r2SCAN run on Ac3SiS2 [Pmma], (010) surface finished: surface energy = 0.62 J/m²
r2SCAN+rVV10 run on Cd2RuCl6 (0 0 1) surface [C2/m] finished: surface energy = 0.11 J/m²